Computed values

BaCaPtGa (R3m) by PBEsol → bulk resistivity at room temperature 63.6 μΩ·cm
Co2IrNb (P4/mmm, #123), -1.6% biaxial strain in the (110) plane by r2SCAN → bulk resistivity at room temperature 10.5 μΩ·cm